tetragonal La₂Pt₃AgAs₄ (P4̄m2)
functional: r2SCAN
Bader partial charge averaged over La sites: 1.68 e
Bader partial charge averaged over Pt sites: -0.81 e
Bader partial charge averaged over Ag sites: -0.03 e
Bader partial charge averaged over As sites: -0.23 e

monoclinic barium monofluorophosphate (P2₁/c)
functional: r2SCAN
Bader partial charge averaged over Ba sites: 1.72 e
Bader partial charge averaged over P sites: 3.86 e
Bader partial charge averaged over O sites: -1.57 e
Bader partial charge averaged over F sites: -0.86 e